DFT results

[DFT (r2SCAN)] Ti4FeRh (P4/mmm, no. 123), (101)-oriented surface, thickness t = 5.7 Å: mean nearest-neighbor separation = 2.409 angstrom, separation of the film's two opposite outermost atomic planes = 4.842 angstrom, shortest interatomic distance = 2.231 angstrom
[WC] Y2CoAl (P4/mmm, no. 123) (remark: doubtful: it includes the strain energy of another functional's geometry): enthalpy of formation = -0.25 eV/atom
[HISS] RbAu2PSe4 (I222), (010) surface, 4.0 Å film: calculated E_g = 3.32 eV
[r2SCAN+D4] LaH2Cl (R-3m), sheet, 2 layers: electron band mass = 1.70 m_0
[v2-sregTM] MgIrP (P21/c, no. 14), (010)-oriented surface, thickness t = 5.2 Å: DOS near E_F (about ±0.2 eV) = 0.544 states/eV per atom
[hybrid DFT (HSE06)] Si8P7N (Cm, no. 8): volume = 19.1 A^3/atom
[r2SCAN+SOC] BaLa3 (P4/mmm, no. 123): enthalpy of formation = 0.08 eV/atom
[DFT-PBEsol] Ca4Cu3AgCo2O4S4 (C222, no. 21) (remark: doubtful): net magnetization = 0.19 μB per atom
[DFT (LDA)] InAl3AsSb3 (Cm, no. 8), (010)-oriented surface, thickness t = 8.7 Å: E_vac − E_CBM = 4.18 eV
[HISS] SrPt2GaAl (I-4m2), Au substituting for Pt, 1 in 10: DOS near E_F (about ±0.4 eV) = 0.369 states/eV per atom
[optB86b-vdW] bct Sn (I4/mmm, no. 139), (001)-oriented surface, thickness t = 16.9 Å (remark: doubtful: it includes the strain energy of another functional's geometry): surface energy = 0.54 J/m² [measured: Sn (I41/amd): mean surface energy 0.673 J/m² (at melting point, in vacuum, zero creep)]
[MACE-MPA-0 (machine-learned potential)] CdSe (P42/mnm, no. 136): enthalpy of formation = -0.61 eV/atom [measured: CdSe (P63mc): formation enthalpy -32.6 kcal/mol (300 K)]
[DFT-PBEsol] Mn2Co3PtNi2 (Cmmm, no. 65): volume = 11.2 A^3/atom
[WC] Pb3CdSn2S6 (P-1), neutral Sn-on-Pb antisite (site 1 of 2), 36-atom cell, from the pure elements (remark: doubtful: it includes the strain energy of another functional's geometry): ΔE_f = 0.23 eV
[WC] Mg3Cd3Zn2S8 (P-4), neutral Zn interstitial, 32-atom cell: calculated largest eigenvalue gap in the neighborhood of the Fermi level = 1.016 eV, calculated HOMO-LUMO energy gap ΔE_HL = 0.470 eV
[hybrid DFT (HSE06)] Co2Al5 (P63/mmc, no. 194), ruthenium incorporated on the aluminum sublattice (next to 6 Al and 6 Co), substitution level 1/20: DOS near E_F (about ±0.4 eV) = 0.303 states/eV per atom